Computed values

We ran HSE06 ΔSCF on r2SCAN+rVV10 geometries on a surface Zr atom (bonded to 6 O, and to O of the adsorbate; 0.9 Å below the adsorbate-free surface's top heavy atom; one of 2 alike) beside intact adsorbed CoCp(CO)2 on bare (-111) surface of monoclinic ZrO2 (at a coverage of 0.75/nm²) (remark: its lab check passed, but had no case like this; its calibration, in a metal, may not carry over; less sure, as electrons probably drifted into a level that the hole pulls down; less sure for a transition metal in a compound) and found that its EB(Zr 3d5/2) (adsorbate-free surface E_vac = 0, calibrated to one experimental line) is 186.79 eV.